At the DFT-r2SCAN level, cadmium monoxide (Fm-3m) ((001) biaxial strain, ε = +1%) shows a D_calc of 8.103 g/cc, a mean nearest-neighbour (NN) spacing of 2.330 Å, a min. O–1NN distance of 2.330 Å, a longest O bond length in the first coordination shell of 2.377 Å and a strain perpendicular to the (001) plane of -0.989 %. Experimentally, unstrained CdO (Fm-3m) has a density of 8 g/cm³.
According to r²SCAN+rVV10, Ni2Nb3 (P63/mmc) has a volume of 16.3 A^3/atom.
At the DFT-HSE06 level, manganese aluminum (Pm-3m) ((001) biaxial strain, ε = +0.8%) shows a magnetization M of 1.84 μB/atom.
At the r²SCAN+D3(BJ) level, 1T-niobium(IV) sulfide (P-3m1) (uniaxial [1-100] strain of +2.4%, laterally clamped) shows a DOS near EF (about ±0.2 eV) of 0.633 states/eV per atom, a mean carrier speed at the Fermi energy of 4.385 10⁵ m/s, an energy difference ΔE with respect to the unstrained lattice of 5.073 meV per atom and an applied uniaxial stress (σ > 0 for tension) of 3.678 GPa.